TaPtTe3 (P2_1/m) by r2SCAN+rVV10 -> ρ_calc 9.29 g/cc, energy relative to the most stable decomposition products 46 meV atom⁻¹, E_coh per atom 4.82 eV/atom, DOS at the Fermi level 0.15 per eV per atom
Ga9As8N (P1) by r²SCAN -> ρ_calc 5.41 g/cc, energy relative to the most stable decomposition products 85 meV atom⁻¹, E_coh per atom 3.35 eV/atom
Ca2PtGeP4 (P-1) by r²SCAN -> ρ_calc 4.62 g/cc, energy relative to the most stable decomposition products 70 meV atom⁻¹, E_coh per atom 4.29 eV/atom, DOS at the Fermi level 0.02 per eV per atom
LiCr5As6 (Pnnm) by r²SCAN -> ρ_calc 5.96 g/cc, energy relative to the most stable decomposition products 22 meV atom⁻¹, E_coh per atom 3.43 eV/atom, DOS at the Fermi level 0.36 per eV per atom